First-principles data

| Crystal | Case | Method | Remark | Saddle-point energy (isolated molecule + pristine glass taken as zero) [eV] | Ea (from the molecule's lowest state next to the bond) [eV] |
|---|---|---|---|---|---|
| H-free amorphous silicon oxycarbide with 9 at.% C (Si42C10O64 model) | reaction Si-O + H2 → Si-H + H-O of one molecule with one Si-O bond, attack on Si bonded to 4 O, cleaving one typical 1.61 Å bond to O that bridges 2 Si at 129° | rev-vdW-DF2 on r²SCAN+rVV10 geometries | barely checked against measurements; the glass is a bond-switching model; probably about 0.2 eV too low, to judge by coupled cluster on molecules; the attacked bond doesn't fully break | 2.58 | 2.20 |